Simulation summary

Nb7P4 in C2/m by r2SCAN → N(EF) 0.53 per eV per atom
PtPdSr2 in P2_1/m by r2SCAN → N(EF) 0.18 per eV per atom
epsilon-Al30Mg23 by r2SCAN → N(EF) 0.39 per eV per atom
Al3Pd in P2_1/m by r2SCAN → N(EF) 0.28 per eV per atom
CaIrCuGe2 in I-4m2 by r2SCAN → N(EF) 0.41 per eV per atom
Sc3Ge2 in P4/mbm by r2SCAN → N(EF) 0.89 per eV per atom
In2Sc in Cmmm by r2SCAN → N(EF) 0.45 per eV per atom
PaNa4O5 in I4/m by r2SCAN → N(EF) 0.51 per eV per atom
Ga2Ru2Mg in P4/mbm by r2SCAN → N(EF) 0.17 per eV per atom
Rh3Fe2Mn in P4/mmm by r2SCAN → N(EF) 0.22 per eV per atom
PdAgTe in P4/nmm by r2SCAN → N(EF) 0.46 per eV per atom
ErCr2Si2 in I4/mmm by r2SCAN → N(EF) 0.42 per eV per atom
Tl2Cr3S6 in C2/m by r2SCAN → N(EF) 0.15 per eV per atom
GaZn6Ag in R-3 by r2SCAN → N(EF) 0.25 per eV per atom
CoFeHf4 in I422 by r2SCAN → N(EF) 0.74 per eV per atom
Ag5Cl2F5 in P-1 by r2SCAN → N(EF) 0.17 per eV per atom
Zn2Hf3 in P4/mmm by r2SCAN → N(EF) 0.50 per eV per atom
NiSc6Si2 in P-62m by r2SCAN → N(EF) 0.66 per eV per atom
Nb5H4 in I4/m by r2SCAN → N(EF) 0.20 per eV per atom
AgPtP2O8 in P-1 by r2SCAN → N(EF) 0.27 per eV per atom
Sn2RhY2 in C2/m by r2SCAN → N(EF) 0.47 per eV per atom
InLa4Ge2 in I-42d by r2SCAN → N(EF) 0.99 per eV per atom
Ir6FeCr in P4/mmm by r2SCAN → N(EF) 0.79 per eV per atom
Ga2V3TaC2 in P3m1 by r2SCAN → N(EF) 0.52 per eV per atom
PtNiSr in P6_3/mmc by r2SCAN → N(EF) 0.32 per eV per atom
Cu2NiCa3 in Pnma by r2SCAN → N(EF) 0.54 per eV per atom
GaRu3Sc4 in R-3m by r2SCAN → N(EF) 0.49 per eV per atom
Sn3PdMg4 in P4/mmm by r2SCAN → N(EF) 0.32 per eV per atom
CaYRu2Si2 in P4mm by r2SCAN → N(EF) 0.53 per eV per atom
RuW3Ta6 in P2_1/m by r2SCAN → N(EF) 0.52 per eV per atom
LaPtIn2 in Cmcm by r2SCAN → N(EF) 0.67 per eV per atom
Mn3Mo2Si in P6_3/mmc by r2SCAN → N(EF) 0.75 per eV per atom